We ran ωB97M-V/SMD//B3LYP-D4 on the first transition state in the aqueous cleavage of the In-N bond of In(OH)2(H2O)-NH2 (a cluster model of InN) by H3PO4 (3 further explicit waters, etchant at 1 mol/L, a path on which the metal first binds the new group; at this point: In-O forms) and found that its Wiberg index of the scissile In–N bond to the leaving group is 0.40, its intrinsic atomic orbital partial charge on the central indium atom is 1.60 e, its IAO atomic charge on the departing N atom is -0.80 e and its Wiberg bond index of the forming In–O bond is 0.09.

We ran ωB97M-V/SMD//B3LYP-D4 on the third transition state in the aqueous cleavage of the In-N bond of [In(OH)3-NH2]⁻ (a cluster model of InN in an alkali) by HF2⁻ (3 further explicit waters, etchant at 1 mol/L, a path on which the metal first binds the new group; at this point: In-N breaks) (remark: continuum solvation is poor at so high a charge) and found that its Wiberg index of the scissile In–N bond to the leaving group is 0.13, its intrinsic atomic orbital partial charge on the central indium atom is 1.53 e and its IAO atomic charge on the departing N atom is -0.84 e.

When the second transition state for In–N bond cleavage in InCl2(H2O)-NH2 (InN cluster model) by HCl in aqueous solution (3 further explicit waters, etchant at 1 mol/L, its parts already together, a path on which the metal first binds the new group; at this point: In-N breaks) is calculated with ωB97M-V/SMD//B3LYP-D4, the Wiberg index of the scissile In–N bond to the leaving group is 0.09, the intrinsic atomic orbital partial charge on the central indium atom is 1.20 e and the IAO atomic charge on the departing N atom is -0.84 e.

When the second transition state for In–N bond cleavage in In(OH)2(H2O)-NH2 (InN cluster model) by HF in aqueous solution (3 further explicit waters, etchant at 1 mol/L, a path on which the metal first binds the new group; at this point: In-N breaks) is calculated with ωB97M-V/SMD//B3LYP-D4, the Wiberg index of the scissile In–N bond to the leaving group is 0.08, the intrinsic atomic orbital partial charge on the central indium atom is 1.61 e and the IAO atomic charge on the departing N atom is -0.84 e.

We ran ωB97M-V/SMD//B3LYP-D4 on the first transition state in the aqueous cleavage of the In-N bond of [In(OH)3-NH2]⁻ (a cluster model of InN in an alkali) by F⁻ (3 further explicit waters, etchant at 1 mol/L, a path on which the metal first binds the new group; at this point: In-F forms) (remark: continuum solvation is poor at so high a charge) and found that its Wiberg index of the scissile In–N bond to the leaving group is 0.31, its intrinsic atomic orbital partial charge on the central indium atom is 1.50 e, its IAO atomic charge on the departing N atom is -0.82 e and its Wiberg bond index of the forming In–F bond is 0.10.

When aqueous In(OH)2(H2O)-NH2 (before any attack on the bond shown by the dash, its lowest tautomer has a proton moved) is calculated with ωB97M-V/SMD//B3LYP-D4, the Wiberg index of the scissile In–N bond to the leaving group is 0.36, the intrinsic atomic orbital partial charge on the central indium atom is 1.64 e, the IAO atomic charge on the departing N atom is -0.82 e, the HOMO level is -10.508 eV and the lowest unoccupied MO energy (orbital may be spatially diffuse) is 0.161 eV.